Task: estimate the r2SCAN on r2SCAN+rVV10 geometries result for intact adsorbed Sn(NMe2)4 on F-terminated Si(100)-(2×1) (one F per dimer atom) (θ = 0.85 nm⁻²) (remark: at best metastable, as a reacted form is lower).
Answer: vacuum level (VL) shift due to the adsorbate, referenced to the adsorbate-free surface -1.67 eV

Task: estimate the r2SCAN on r2SCAN+rVV10 geometries result for reacted SiH2I2 (split into H2ISi (on As) and I (on In)) on bare In0.5Ga0.5As(110) (coverage 0.69 per nm²) (remark: the alloy is an ordered stand-in; other products may be lower).
Answer: vacuum level (VL) shift due to the adsorbate, referenced to the adsorbate-free surface 0.15 eV

Task: estimate the r2SCAN on r2SCAN+rVV10 geometries result for intact adsorbed acetylacetone (enol) on HfO2(001) (monoclinic, fluorinated, bridging F: 7.6 nm⁻²) (θ = 0.95 nm⁻²) (remark: one of several forms of this termination; the surface is metastable, as it has a lower form).
Answer: vacuum level (VL) shift due to the adsorbate, referenced to the adsorbate-free surface -1.47 eV

Task: estimate the r2SCAN on r2SCAN+rVV10 geometries result for reacted atomic N (turned into NH (with H from the slab, on O)) on low-cristobalite SiO2 (101) facet terminated by single silanols at 4.9/nm² (θ = 0.61 nm⁻²) (remark: other products may be lower).
Answer: vacuum level (VL) shift due to the adsorbate, referenced to the adsorbate-free surface -0.08 eV

Q: What does r2SCAN on r2SCAN+rVV10 geometries give for intact adsorbed SiMe4 on bare, unpassivated amorphous InGaZnO4 (θ = 0.86 nm⁻²) (remark: one small patch, and a learned potential made the glass)?
A: The vacuum level (VL) shift due to the adsorbate, referenced to the adsorbate-free surface is -0.82 eV.

Task: estimate the r2SCAN on r2SCAN+rVV10 geometries result for reacted B2H6 (split into B2H5 (on N and Si) and H (on Si)) on bare β-Si3N4(0001) (coverage 0.67 per nm²) (remark: the surface is metastable, as it has a lower form; other products may be lower).
Answer: vacuum level (VL) shift due to the adsorbate, referenced to the adsorbate-free surface -0.21 eV

Task: estimate the r2SCAN on r2SCAN+rVV10 geometries result for the adsorbed product of the step WF5* → WF4* + F* (earlier: WF6 dissociates at its bond to F) on bare monoclinic ZrO2(-111) (coverage 0.75 per nm²) (remark: the product may have lower forms).
Answer: vacuum level (VL) shift due to the adsorbate, referenced to the adsorbate-free surface 0.85 eV

Task: estimate the r2SCAN on r2SCAN+rVV10 geometries result for reacted CF2 (split into C (on Al and N) and 2 × F (on Al)) on AlN(0001) with 3/4 ML of F (1 ML = one per top-layer Al atom) (θ = 1.00 nm⁻²) (remark: the slab has an unscreened polarization field; other products may be lower).
Answer: vacuum level (VL) shift due to the adsorbate, referenced to the adsorbate-free surface 0.21 eV